Simulation summary

- 3C-SiC (F-43m) with In on 6.25% of the Si sites (3.0×10²¹ cm⁻³), periodic array of neutral dopants, at the undoped r2SCAN lattice, no spin-orbit coupling: LAK on r²SCAN geometries (remark: not checked against measurements; its carriers are neither clearly free nor bound; the valence band edge is ill-defined) energy shift upon doping of the lowest component of the split valence band maximum -0.611 eV, lowest-sublevel spectral weight of the split valence band edge Ev 27 %, shift of the second-lowest VBM sublevel (doped − undoped) 0.298 eV, spectral weight in the next-to-lowest level arising from valence band edge splitting 66 %
- near-interfacial dangling bond on a C atom that replaces a top-layer Si and bonds to three other C atoms in SiO2-covered polar-face 4H-SiC (model 4), 0.9 Å into the 4H-SiC from interface 1, the Si face, (0001), of 4H-SiC against SiO2, total charge 0, reaction: C-H → bare C + H in a nearby bond: HISS (remark: one path at one site in one model; the products have a lower arrangement; the same calculation in HSE06 missed its lab check) reverse activation energy 1.04 eV, reaction energy 3.91 eV
- the reaction CH3CH(CH2)CH3* → CH3C(CH2)CH3* + H* on Al-terminated θ-CuAl2(001): rev-vdW-DF2 (remark: this method missed its lab check) barrier height from the adsorbed reactant to the transition state 0.90 eV
- splitting of CHCO* into co-products CH* and CO* on the (0001) face of cobalt: rev-vdW-DF2 (remark: this method missed its lab check) barrier height from the adsorbed reactant to the transition state 0.44 eV
- tetragonal Zr2Ni2In in P4/mbm, No. 127, structure optimized with r2SCAN: PBEsol + Boltzmann transport with a constant mean free path (remark: the same calculation in r2SCAN missed its lab check; so anisotropic that a polycrystal's value can lie far from the mean) nH(295 K) from the magnitude of the mean Hall coefficient 1.96 ×10²² cm⁻³, Hall mobility per nanometre of carrier mean free path (T = 295 K) 2.06 cm²/(V s)
- elemental silicon-I, nickel-aluminum pair (Ni_{i}–Al_{Si}), charge 0, spin 1/2, about Cs symmetry, nucleus: Si with 4 Si at 2.34 to 2.36 Å, 4.51 Å from the atom with the most spin, mean of 2 alike: DD-PBE0 on HSE06 geometries (remark: the isotropic part lacks core polarization) Si-29 contact hyperfine constant -12.7 MHz, axial spin-dipolar term b of the ²⁹Si A-tensor (A∥ = a_iso + 2b) -3.44 MHz
- the aqueous equilibrium C2H5NO2 ⇌ C2H4NO2⁻ + H⁺, ligand, in any protonation state: acetohydroxamate: r²SCAN-D4/SMD//B3LYP-D4 with 12 explicit outer waters (remark: the method's mean absolute error on like measurements is 2.0 log units) ionisation constant pKa at 25 °C 4.7
- O-covered TiN(111) (1 ML O in the sites the next N layer would occupy), 1/3 of the O carrying H, reaction O-H* + MoOF4 → O-MoOF3* + HF, 0.93 nm² supercell, gas pressure 10 Pa: transition-state theory on r²SCAN+rVV10 (remark: this method missed its lab check on sticking probabilities; crowded by its periodic images; the adsorbed molecule is an ion; with estimated vibrations) log10 of the net rate per site in s⁻¹ at 150 °C, ignoring competing reactions 4.3, log10 of the net rate per site in s⁻¹ at 250 °C, ignoring competing reactions 4.2, log10 of the net rate per site in s⁻¹ at 350 °C, ignoring competing reactions 4.2, log10 of the net rate per site in s⁻¹ at 450 °C, ignoring competing reactions 4.2